DFT results

PET-MAD-S 1.6 (machine-learned potential) run on Au2CuZrTe4 [I-42m, no. 121] (remark: doubtful: the cell is unstable against strain in DFT) finished: elastic constant C11 = 59.82 GPa, elastic constant C12 = 64.60 GPa, elastic constant C13 = 52.50 GPa, elastic constant C33 = 58.85 GPa, elastic constant C44 = 8.74 GPa
SevenNet-0 (machine-learned potential) run on Sc2GeS4 [Fd-3m, no. 227] finished: elastic constant C11 = 44.59 GPa, elastic constant C12 = 53.09 GPa, elastic constant C44 = -6.26 GPa
PET-OMat-S (machine-learned potential) run on NaCu2InTiSe4 [P-42m, no. 111] finished: elastic constant C11 = 49.53 GPa, elastic constant C12 = 21.81 GPa, elastic constant C13 = 22.33 GPa, elastic constant C33 = 54.63 GPa, elastic constant C44 = -6.25 GPa
DFT-r2SCAN run on Mg2CdBN3 [P63/mmc, no. 194], using the Mg2ZnBN3 cell parameters finished: elastic constant C11 = 238.2 GPa, elastic constant C12 = 260.3 GPa, elastic constant C13 = 84.20 GPa, elastic constant C33 = 307.4 GPa, elastic constant C44 = 6.71 GPa
SevenNet-0 (machine-learned potential) run on Zr4FeIr3 [I4/mmm, no. 139] finished: elastic constant C11 = 171.0 GPa, elastic constant C12 = 121.3 GPa, elastic constant C13 = 155.7 GPa, elastic constant C33 = 173.6 GPa, elastic constant C44 = 20.56 GPa
DFT-r2SCAN run on BaCuPSe4 [I-4, no. 82], using the BaCuPS4 cell parameters finished: elastic constant C11 = 56.06 GPa, elastic constant C12 = 28.63 GPa, elastic constant C13 = 40.42 GPa, elastic constant C33 = 49.73 GPa, elastic constant C44 = -1.55 GPa
MACE-MPA-0 (machine-learned potential) run on PbZrPI [R3m] (remark: doubtful: it relaxed to a cell whose proportions differ from the given one's by over 8%) finished: elastic constant C11 = 20.96 GPa, elastic constant C12 = 23.62 GPa, elastic constant C13 = 2.97 GPa, elastic constant C33 = 18.26 GPa, elastic constant C44 = 0.57 GPa
PET-OMat-S (machine-learned potential) run on Mg4PbP2Bi2 [P4/mmm, no. 123] finished: elastic constant C11 = 51.12 GPa, elastic constant C12 = 29.23 GPa, elastic constant C13 = 21.84 GPa, elastic constant C33 = 52.70 GPa, elastic constant C44 = -13.81 GPa
PET-OMat-S (machine-learned potential) run on NiAuCu3In [P3m1] finished: elastic constant C11 = 194.4 GPa, elastic constant C12 = 111.2 GPa, elastic constant C13 = 86.13 GPa, elastic constant C33 = 203.5 GPa, elastic constant C44 = 12.69 GPa
PET-OMat-S (machine-learned potential) run on ZrAl2 [P6222, no. 180] (remark: doubtful: the cell is unstable against strain in DFT) finished: elastic constant C11 = 36.64 GPa, elastic constant C12 = 135.7 GPa, elastic constant C13 = 46.45 GPa, elastic constant C33 = 194.9 GPa, elastic constant C44 = -144.5 GPa
DFT-PBEsol run on ScAl6GaP8 [P3m1, no. 156] (remark: doubtful: the cell is unstable against strain in DFT) finished: elastic constant C11 = 138.9 GPa, elastic constant C12 = 57.53 GPa, elastic constant C13 = 48.06 GPa, elastic constant C33 = 161.9 GPa, elastic constant C44 = -30.63 GPa
DFT-PBEsol run on AuVO3 [R-3, no. 148] (remark: doubtful: the cell is unstable against strain in DFT) finished: elastic constant C11 = 198.3 GPa, elastic constant C12 = 139.2 GPa, elastic constant C13 = 97.85 GPa, elastic constant C33 = 154.6 GPa, elastic constant C44 = -30.82 GPa
MACE-MPA-0 (machine-learned potential) run on Ni3Si [Fm-3m, no. 225] (remark: doubtful: the cell is unstable against strain in DFT) finished: elastic constant C11 = 190.3 GPa, elastic constant C12 = 218.8 GPa, elastic constant C44 = 115.0 GPa
DFT-PBEsol run on Rb2CdTiO4 [I-4], on the lattice of K2CdTiO4 finished: elastic constant C11 = 120.3 GPa, elastic constant C12 = 64.79 GPa, elastic constant C13 = 64.76 GPa, elastic constant C33 = 49.55 GPa, elastic constant C44 = 16.02 GPa
DFT-HSE06 run on KP6 [Pm-3m, no. 221] finished: elastic constant C11 = 20.69 GPa, elastic constant C12 = 5.66 GPa, elastic constant C44 = -2.47 GPa
DFT-r2SCAN run on CrVZrN3 [P3m1, no. 156] (remark: doubtful) finished: elastic constant C11 = 298.8 GPa, elastic constant C12 = 310.8 GPa, elastic constant C13 = 138.1 GPa, elastic constant C33 = 436.1 GPa, elastic constant C44 = 157.7 GPa
rev-vdW-DF2 run on CSe2 [P42/mnm, no. 136] finished: elastic constant C11 = 6.54 GPa, elastic constant C12 = 3.27 GPa, elastic constant C13 = 6.24 GPa, elastic constant C33 = 6.55 GPa, elastic constant C44 = 3.09 GPa
DFT-r2SCAN run on Ti6N6TeS2 [P-31m, no. 162], using the Zr6N6TeS2 cell parameters finished: elastic constant C11 = 98.73 GPa, elastic constant C12 = 31.60 GPa, elastic constant C13 = 24.25 GPa, elastic constant C33 = 87.18 GPa, elastic constant C44 = -45.25 GPa
DFT-PBEsol run on CrIr2Sn [Fm-3m] (remark: doubtful: the cell is unstable against strain in DFT) finished: elastic constant C11 = 186.3 GPa, elastic constant C12 = 253.8 GPa, elastic constant C44 = 129.2 GPa
PET-MAD-S 1.6 (machine-learned potential) run on SrPb2N2 [P-3m1, no. 164], using the SrCa2N2 cell parameters finished: elastic constant C11 = 99.18 GPa, elastic constant C12 = 64.82 GPa, elastic constant C13 = 126.0 GPa, elastic constant C33 = 90.75 GPa, elastic constant C44 = 35.64 GPa
DFT-PBEsol run on CaMg2P2 [I4/mmm, no. 139] finished: elastic constant C11 = 120.5 GPa, elastic constant C12 = 16.73 GPa, elastic constant C13 = 21.86 GPa, elastic constant C33 = 87.88 GPa, elastic constant C44 = -14.97 GPa
PET-OMat-S (machine-learned potential) run on PtZn2Sn [P63/mmc, no. 194] finished: elastic constant C11 = 81.35 GPa, elastic constant C12 = 160.5 GPa, elastic constant C13 = 47.43 GPa, elastic constant C33 = 108.9 GPa, elastic constant C44 = 7.46 GPa
EAM (force field) run on CoNiAl6 [P-6m2, no. 187] finished: elastic constant C11 = -111.1 GPa, elastic constant C12 = 232.1 GPa, elastic constant C13 = 45.89 GPa, elastic constant C33 = 130.5 GPa, elastic constant C44 = 2.16 GPa
SevenNet-l3i5 (machine-learned potential) run on Cu2PtAl3 [P4/mmm, no. 123] finished: elastic constant C11 = 90.87 GPa, elastic constant C12 = 114.8 GPa, elastic constant C13 = 118.9 GPa, elastic constant C33 = 161.9 GPa, elastic constant C44 = 40.41 GPa